Calculated properties

According to PBEsol on r2SCAN+rVV10 geometries, a free-standing (010) slab of polar orthorhombic (Pca21) ZrO₂ with 6 cation layers (polar axis ∥ c, uncapped, 2×1 cell, Zr-site La doping in the first subsurface cation plane, 2 La and 1 O vacancy per 54 Å²) (remark: the same calculation in r2SCAN+rVV10 missed its lab check; the doped film is only metastable with the dopants in the middle) has an E_seg vs. slab center (negative favors segregation) of -0.022 eV per La.
At the TASK on r2SCAN geometries level, Be-substituted AlSb (F-43m, 1.56% Be occupancy on the Al site, 2.7×10²⁰ cm⁻³) (periodically repeated neutral impurity, at the pure host's r2SCAN+rVV10 lattice constants, SOC not included) (remark: not checked against measurements) shows a Fermi energy measured down from the top of the valence band in the dopant-free host with as many holes and a uniform neutralizing background of 0.115 eV.
At the ωB97M-V/SMD//B3LYP-D4 level, the aqueous cleavage of the Ge-N bond of GeF3-NH2 (a cluster model of the oxidised surface of a nitride of Ge) by water (3 further explicit waters, in pure water, associative path) (remark: this method missed its lab check) shows a ΔE_el(separated reactants → reactant complex) of -17.8 kJ mol⁻¹, a first-intermediate (adduct) electronic energy relative to the free reactants of -67.2 kJ mol⁻¹, an electronic energy of the second transition state (hydrogen transfer) with respect to the isolated reactants of -59.5 kJ mol⁻¹, a ΔE_elec of INT2 (adduct) vs. separated reactants of -80.5 kJ mol⁻¹, an E(TS3) − E(separated reactants) for the step with 2 H transfers of -71.3 kJ mol⁻¹ and an IM3 adduct electronic energy (vs. free reactants) of -111.4 kJ mol⁻¹.
According to r2SCAN+rVV10, the band of the O-H stretch of weakly hydrogen-bonded OH bonded to Si (one mode per cell) at the reacting site before the step O-MoCl4* + N2H4 → O-MoCl3(NHNH2)* + HCl (earlier: MoCl5 binds at O-H and loses Cl as HCl) on α-cristobalite SiO2(101) with 4.9 single silanols per nm² (1.6 nm² cell) (remark: such values missed their lab check in r2SCAN+rVV10) has a vibrational frequency in the harmonic approximation of 3677 cm^-1 and a harmonic frequency of the deuterated isotopologue (D replacing H) of 2678 cm^-1.
At the RPBE//r2SCAN+rVV10 level, the reaction SiHCl2* → SiHCl* + Cl* (decomposition of an adsorbed fragment; the group's Cl moves to a surface Si atom that is bonded to its site, and its Si atom bonds to a surface Si atom that is bonded to its site) at neighbouring atoms of two dimers in one row (Si-SiHCl2 and Si-H) on otherwise clean Si(001)-2×1 (2.36 nm² cell) (remark: r2SCAN+rVV10 missed its lab check on barriers; the reference surface isn't in its lowest form; the reference surface relaxed to a lower form) shows an activation energy E_a of 0.84 eV and an activation energy of the reverse reaction of 0.62 eV.
According to RPBE//rev-vdW-DF2, *CH₃CH₂OH → *CH₃CHOH + *H on C₆H₆*-precovered Mo(110), 1.7 C₆H₆* nm⁻² (A = 1.75 nm²) (remark: any barrier to entering the layer is left out) has an E_TS − E(gas-phase reactant) of 1.11 eV.
At the harmonic transition-state theory on rev-vdW-DF2 level, the dissociation of SiOC(CF₃)(CHC(CF₃)(O))* into hfac* and Si* on Rh(100) (hfac: hexafluoroacetylacetonate) (remark: this method missed its lab check on barriers; the barrier may be too low, as DFT didn't follow the whole path) shows a log10 k_f(200 °C) in s⁻¹ of 8.2, a log10 k_f(300 °C) in s⁻¹ of 9.1, a log10 k_f(400 °C) in s⁻¹ of 9.7 and a log₁₀(k_−1/s⁻¹), reverse step, per site with θ = 1 for each reacting adsorbate, T = 300 °C of 5.4.
At the PBEsol on HSE06 geometries level, interstitial H next to a substitutional Mg dopant in cubic diamond (C) (charge +1, spin 1, about C3v symmetry, nucleus: C with 4 C at 1.50 to 1.55 Å, 2.34 Å from the atom with the most spin, mean of 3 alike) shows an A_iso(¹³C) of 6.33 MHz, an axial component b of the carbon-13 hyperfine tensor (A∥ = a + 2b) of 1.72 MHz and a net spin within the atom's Voronoi cell of 0.024 electrons.
According to r2SCAN on HSE06 geometries, La on Hf's site next to Nb on Hf's site in monoclinic HfO2 in P21/c (charge -1, spin 1/2, about C1 symmetry, nucleus: Hf with 7 O at 2.04 to 2.25 Å, 3.51 Å from the atom with the most spin) (remark: hardly checked against measurements for such a metal; the isotropic part lacks core polarization) has an isotropic component of the ¹⁷⁷Hf hyperfine tensor of 5.86 MHz and an axial part (A∥ − A_iso)/2 of the ¹⁷⁷Hf hyperfine tensor of 0.22 MHz.
According to PBEsol on r2SCAN geometries, interstitial In (Inᵢ) diffusion in IrO₂ in P4₂/mnm, #136 (remark: not checked against measurements; a structure wasn't relaxed in its final electronic state; too small to resolve in some methods) has a diffusion barrier along [001] of 0.01 eV and a barrier to long-range 3D migration of 1.31 eV.
According to transition-state theory on RPBE with r2SCAN+rVV10's prefactor, a single Co adatom on Cu(110) under 1.5% of biaxial tension (remark: not checked against measurements; the adatom is metastable, as it's lower once it enters or rearranges the surface; the prefactor is assumed, and may be tenfold off) has a rate per path of the adatom exchange mechanism with a surface-layer atom at 25 °C of 1.1e+07 s⁻¹, a rate per path of the adatom exchange mechanism with a surface-layer atom at 100 °C of 1.3e+08 s⁻¹, a rate per path of the adatom exchange mechanism with a surface-layer atom at 250 °C of 2.2e+09 s⁻¹ and a rate per path of the adatom exchange mechanism with a surface-layer atom at 400 °C of 1.1e+10 s⁻¹.
At the r2SCAN level, 3C-SiC (space group F-43m) with 1.56% of the C atoms replaced by Mg (7.6×10²⁰ cm⁻³) (periodic doping, neutral charge state, lattice vectors held at pristine r2SCAN values, 3m symmetry at the dopant, SOC off) (remark: not checked against measurements; another form is close in energy, and other methods may prefer it) shows a band velocity relative to the undoped band's, corrected for the dopant array's band folding, valence band, at the level one hole per dopant would reach of 0.90, a spectral weight retained by the unfolded valence band at the level one hole per dopant would reach of 83 %, a fraction of valence-band states on Mg at the Fermi energy set by one hole per dopant of 0.1 % and an undoped valence-band weight on the to-be-substituted atom at E_F for a hole density equal to the dopant density of 1.1 %.